Calculated properties

r2SCAN gives Mn₂AlCr₃Se₈ in R-3m a volume of 21.7 Å³/atom.